Computed values

[rev-vdW-DF2] amorphous InGaZnO4 with a surface OH density of 6.9 nm⁻², band of the bend of OH bonded to Ga and In (mixed with the Si-O stretch of OH bonded to Si; the lower in wavenumber of 2 such; one mode per cell) at the reacting site after the step O-SiH3* + H2O → O-SiH2(OH)* + H2 (earlier: SiH3(NiPr2) binds at O-H and loses NiPr2 as HNiPr2), A_cell = 1.2 nm² (remark: such values missed their lab check in r2SCAN+rVV10; one small patch, and a learned potential made the glass; the product may have lower forms): harmonic frequency = 865 cm^-1